DFT results

| Compound | Space group | Case | Theory | Density of states within about 0.2 eV of the Fermi energy [states/eV per atom] |
|---|---|---|---|---|
| AgLa₂F₈ | C2/m | (010)-oriented surface, film thickness 11.3 Å | PBEsol | 0.424 |